Calculated properties

Formula, Symmetry, Functional, net magnetic moment μ [μB per atom]
La2FeC2, C2/m, r²SCAN, 0.00
Cs2KU2Si4O14, P2/m, r2SCAN+U, 0.04
Rb₃Li₂HgF₉, P3̄m1, r²SCAN, 0.00
CuAuF₄, I4/mcm, r²SCAN, 0.00
BiFePaO₆, Cmm2, r2SCAN+U, 0.00
Fe₄Ir₂AlSi, P4̄m2, r²SCAN, 1.32
Li₃Nb₄VO₁₂, P1, r2SCAN+U, 0.10
TiMo₂S₄, C2/m, r²SCAN, 0.00
Mn₃CoRh₁₂, P4/mmm, r²SCAN, 0.00
ReOBr4, I4/m, r2SCAN+rVV10, 0.17
Ti₃Co, Cmcm, r²SCAN, 0.00
Ba₅PdN, C2/c, r²SCAN, 0.04
Na₂PuTiSe₄, P2/m, r²SCAN, 0.75
K₂InPuCl₆, P2₁/c, r2SCAN+rVV10, 0.50
Lu₂FeB₆, Pbam, r²SCAN, 0.00
CuMgO₂, Cmmm, r2SCAN+U, 0.00
PbBi₂NiO₆, R3, r2SCAN+U, 0.00
La₃BiMn₈O₂₀, Pm, r2SCAN+U, 0.00
Tl₃NpGe₂Se₆, C2/m, r2SCAN+rVV10, 0.00
Sr₂HfRuO₆, Fm3̄m, r²SCAN, 0.20
La₈CoNiRh₂, Cmmm, r²SCAN, 0.00
K₂AcPuO₆, P2₁/c, r2SCAN+U, 0.00
CuCoCrO₄, P4₁22, r2SCAN+U, 0.57
MnZnSn₄, I4/mcm, r²SCAN, 0.00
CoRhPt, C2/m, r²SCAN, 1.15
FeRuIr₄, Cmc2₁, r²SCAN, 0.00
K3Cu2HgCl9, C2/m, r2SCAN+rVV10, 0.00
VPd₂Cu₂, C2/m, r²SCAN, 0.00
RbMgVI₆, C2, r2SCAN+U+rVV10, 0.22
MnP₄O₁₂, P2₁/c, r2SCAN+U, 0.18
NaBiPaS₄, Imma, r2SCAN+rVV10, 0.00
KIrTeO6, Imma, r²SCAN, 0.00